First-principles data

Within RPBE, a Ge-on-Al substitution (Ge(Al)) in scandium trialuminide (#221) (remark: not checked against measurements) is found to have a relative formation energy of Ge (most stable site = 0) under extreme Al-rich conditions, at which a native defect forms at no energy cost of 0.00 eV, a relative formation energy of Ge (most stable site = 0) under extreme Sc-rich conditions, at which a native defect forms at no energy cost of 0.00 eV and a formation energy relative to the most stable Ge site, at the midpoint of the chemical potential range of 0.00 eV.

Within RPBE, a Ge-on-vanadium substitution (Ge(V)) in vanadium disilicide (#180) (remark: not checked against measurements) is found to have a relative formation energy of Ge (most stable site = 0) under extreme V-rich conditions, at which a native defect forms at no energy cost of 5.10 eV, a relative formation energy of Ge (most stable site = 0) under extreme Si-rich conditions, at which a native defect forms at no energy cost of 0.24 eV and a formation energy relative to the most stable Ge site, at the midpoint of the chemical potential range of 2.67 eV.

Ge on Si's site in NiSi2 (Fm-3m) was studied in PBEsol (remark: not checked against measurements; the real crystal may never be dilute in its defects), where its relative formation energy of Ge (most stable site = 0) under extreme Ni-rich conditions, at which a native defect forms at no energy cost equals 0.00 eV, its relative formation energy of Ge (most stable site = 0) under extreme Si-rich conditions, at which a native defect forms at no energy cost equals 0.00 eV and its formation energy relative to the most stable Ge site, at the midpoint of the chemical potential range equals 0.00 eV.

Ge on Si's site in NiSi (Pnma) was studied in RPBE (remark: not checked against measurements), where its relative formation energy of Ge (most stable site = 0) under extreme Ni-rich conditions, at which a native defect forms at no energy cost equals 0.00 eV, its relative formation energy of Ge (most stable site = 0) under extreme Si-rich conditions, at which a native defect forms at no energy cost equals 0.00 eV and its formation energy relative to the most stable Ge site, at the midpoint of the chemical potential range equals 0.00 eV.